Calculated properties

Ga3P2As (#119) by DFT-PBEsol (remark: without LO-TO splitting) → highest-frequency Γ mode without LO–TO splitting 362 cm⁻¹
Al2PN (#115) by LAK → density of states N(E) averaged over approximately EF ± 0.4 eV 0.088 states/eV per atom